Calculated properties

Cmcm TiSi2(010) on C2/c Nb2O5(111) was studied in r2SCAN+rVV10, where its minimum distance across the interface d_min equals 1.98 Å and its interface dipole potential step ΔV equals -1.08 eV.
Within r2SCAN+rVV10 with HSE06 band edges, a Nb2O5(100) (C2/c)/TiS3(001) (P21/m) stack is found to have a valence-band offset (Nb2O5 minus TiS3) of -2.19 eV and a conduction-band offset (Nb2O5 minus TiS3) of 0.83 eV.
MoO3(100) (Pnma) with a SrS(100) (Fm-3m) overlayer was studied in r2SCAN+rVV10, where its work of separation W_sep equals 0.39 J/m2, its minimum distance across the interface d_min equals 2.60 Å and its interface dipole potential step ΔV equals -1.75 eV.
Within r2SCAN+rVV10, Bi2TeO5(100) (Aem2) with a BaTiO3(100) (Amm2) overlayer is found to have a work of separation W_sep of 1.28 J/m2 and a minimum distance across the interface d_min of 2.08 Å.
crystalline Ti deposited on amorphous HfO2 was studied in r2SCAN (remark: a learned potential made the glass), where its metal work function after separation from the dielectric equals 3.967 eV and its unrelaxed work of separation equals 4.611 J/m2.
a Ti2Ga/InAs(001) stack was studied in r2SCAN, where its interfacial energy equals 0.07 J/m2.
Within r2SCAN+rVV10, SrO(100) (Fm-3m) with a HfRu(100) (Pm-3m) overlayer (remark: this method failed a lab check: work of separation) is found to have a work of separation W_sep of 1.30 J/m2.
an Au(111)/MgSiN2(100) stack was studied in r2SCAN+rVV10, where its interface spacing equals 2.29 Å.
Within r2SCAN+rVV10, monolayer α-In2Se3 (octahedral In down) on NiAl(110) (remark: the sheet didn't stay whole) is found to have an unrelaxed work of separation W_sep of 1.809 J/m2, an interface distance d of 2.118 Å, a contact work function of 4.879 eV and a vacuum-level shift ΔE_vac upon sheet adsorption of -0.097 eV.
amorphous P0.8La0.2O2.3 on 4H-SiC was studied in dielectric-dependent PBE0 (remark: a learned potential made the glass), where its calculated insulator band gap equals 9.031 eV.
a CuInTe2(103) (I-42d)/CuGaTe2(103) (I-42d) stack, coincidence cell 2 was studied in r2SCAN+rVV10 with dielectric-dependent hybrid r2SCAN band edges (remark: not checked against measurements), where its valence-band offset (CuInTe2 minus CuGaTe2) equals -0.03 eV and its conduction-band offset (CuInTe2 minus CuGaTe2) equals -0.39 eV.
I-42d CdGeAs2(101) on I-42d AgInSe2(101), fit 2 was studied in HSE06 (remark: this method missed its lab check), where its valence-band offset (CdGeAs2 minus AgInSe2) equals 0.91 eV and its conduction-band offset (CdGeAs2 minus AgInSe2) equals 0.48 eV.
Within r2SCAN+rVV10, Gd2O3(110) (Ia-3) with a DyH2(110) (Fm-3m) overlayer is found to have a minimum distance across the interface d_min of 2.17 Å and an interface dipole potential step ΔV of 0.66 eV.
Within r2SCAN+rVV10 with HSE06 band edges, a TiTe2(0001) (P-3m1)/GaN(0001)A (P63mc) stack (remark: this method failed a lab check: a barrier's change between two metals on one substrate) is found to have an n-type SBH of 0.32 eV and a p-type SBH of 2.88 eV.
the interface of CdSe0.875Te0.125 with MgSe0.3125Te0.6875 (substrate: CdSe0.625Te0.375(110)) was studied in HSE06+SOC, where its conduction-band offset (MgSe0.3125Te0.6875 minus CdSe0.875Te0.125) equals 1.443 eV, its valence-band offset (CdSe0.875Te0.125 minus MgSe0.3125Te0.6875) equals 0.221 eV, its calculated band gap Eg of CdSe0.875Te0.125 equals 1.136 eV and its calculated band gap Eg of MgSe0.3125Te0.6875 equals 2.800 eV.
Within r2SCAN+rVV10 with HSE06 band edges, a Ti(0001) (P63/mmc)/BaCu2O2(100) (I41/amd) stack (remark: this method failed a lab check: a barrier's change between two metals on one substrate) is found to have an n-type SBH of 0.40 eV and a p-type SBH of 2.18 eV.
interfacial antimony impurity on silicon lattice sites, TiSi(101) on Si(001) (1.69×10¹⁴ cm⁻²) was studied in HSE06 (remark: a nearly equal site gives another shift; an idealized interface; the same calculation in r2SCAN failed its lab check), where its Schottky barrier height for electrons, φBn equals 0.22 eV and its ΦBp equals 0.94 eV.
Si0.8125Ge0.1875/Si0.59375Ge0.40625 on Si(001) was studied in HSE06+SOC, where its conduction-band offset (Si0.59375Ge0.40625 minus Si0.8125Ge0.1875) equals 0.082 eV, its valence-band offset (Si0.8125Ge0.1875 minus Si0.59375Ge0.40625) equals -0.232 eV, its calculated band gap Eg of Si0.8125Ge0.1875 equals 0.980 eV and its calculated band gap Eg of Si0.59375Ge0.40625 equals 0.831 eV.
HfW2 on In2AsP(110) was studied in r2SCAN with HSE06 band edges (remark: this method failed its lab check), where its n-type SBH equals 0.07 eV and its p-type SBH equals 0.68 eV.
Within r2SCAN+rVV10 with HSE06 band edges, a bilayer with WSi2N4 on top of SnS2 (remark: this method failed a lab check: barrier for holes) is found to have a valence-band offset (SnS2 minus WSi2N4) of -1.687 eV.
SrS(100) (Fm-3m) with an AuSn4(010) (Ccce) overlayer was studied in r2SCAN+rVV10, where its minimum distance across the interface d_min equals 2.66 Å and its interface dipole potential step ΔV equals 1.21 eV.
Within r2SCAN+rVV10 with HSE06 band edges, an As2Te3(001) (C2/m)/AlP(100) (F-43m) stack is found to have a valence-band offset (As2Te3 minus AlP) of 1.02 eV and a conduction-band offset (As2Te3 minus AlP) of -0.58 eV.
Pmn21 AgCd2GaS4(010) on I4/mcm AgAuF4(112) was studied in r2SCAN+rVV10 with HSE06 band edges, where its valence-band offset (AgCd2GaS4 minus AgAuF4) equals 1.15 eV and its conduction-band offset (AgCd2GaS4 minus AgAuF4) equals 1.07 eV.
Within r2SCAN+rVV10, TiN(001) on LaInO3(001) (orthorhombic perovskite structure) (remark: this method failed its lab check) is found to have a work of separation W_sep of 1.97 J/m2 and a work of adhesion (lesser of the work of separation and twice the metal surface energy) of 1.97 J/m2.
P21/c La2SiO5(100) on I4/mmm WSi2(001) was studied in r2SCAN+rVV10 (remark: an idealized interface; this method failed its lab check), where its inverse interface capacitance 1/Ci (ions relaxed) equals 0.3 m²/F and its relaxed-ion equivalent oxide thickness change ΔEOT equals 0.1 Å.
Within r2SCAN+rVV10 with HSE06 band edges, a Cr(100) (Im-3m)/BaCl2(100) (Pnma) stack (remark: this method failed a lab check: a barrier's change between two metals on one substrate) is found to have an n-type SBH of 1.41 eV and a p-type SBH of 4.84 eV.
Within r2SCAN with HSE06 band edges, crystalline Rh3Ni on amorphous Al2O3 with 7 O/nm² between them (remark: a learned potential made the glass; doubtful) is found to have a p-type SBH of 2.059 eV.
Within r2SCAN+rVV10, an Al(111)/LiF(001) stack is found to have an interface spacing of 2.39 Å.
Within r2SCAN+rVV10, a RuAl(110)/Ta-terminated ε-TaN-structured TaN(0001) stack is found to have an interface spacing of 2.14 Å.
a ZrC/N-terminated diamond(001) stack was studied in r2SCAN, where its interfacial energy equals 3.83 J/m2.
Within r2SCAN+rVV10, Dy2O3(110) (Ia-3) with an AlP(110) (F-43m) overlayer is found to have a work of separation W_sep of 2.12 J/m2, a minimum distance across the interface d_min of 1.79 Å and an interface dipole potential step ΔV of 3.19 eV.
Within r2SCAN+rVV10 with HSE06 band edges, a SrAl4O7(100) (C2/c)/MgH2(101) (P42/mnm) stack is found to have a valence-band offset (SrAl4O7 minus MgH2) of -0.41 eV and a conduction-band offset (SrAl4O7 minus MgH2) of 0.30 eV.